Simulation summary

r2SCAN meta-GGA run on a-InGaZnO4 model prepared by cooling at 270 K/ps, In atom (bonded to 6 O; to 5 O without the defect; 3.84 Å from the defect) at an O vacancy holding two H (charge 0; as two H on metals; the missing O was bonded to 2 In and 1 Ga; nearest metals Ga at 1.8 Å, In at 2.3 Å, Zn at 2.8 Å, In at 2.9 Å and Zn at 3.5 Å) (remark: not checked against measurements; a learned potential made the glass; includes a lasting rearrangement of the glass; with the core hole its sign may differ) finished: initial-state In 1s binding-energy shift (relative to its element's mean in the defect-free film) = 0.23 eV, initial-state In 1s binding-energy shift (relative to the same atom without the defect) = -0.04 eV